DFT results

Ga₄As₃SCl [Pmn2₁], temperature: 300, bands: hse06, carriers: electrons, doping: 19 | phonons at Γ and the response to a field (r2SCAN+rVV10) | static permittivity, as AMSET was given it 10.0 | polar phonon's effective energy 26 meV
LiZrRuSn [F4̄3m] | r²SCAN | volume 16.8 Å³ per atom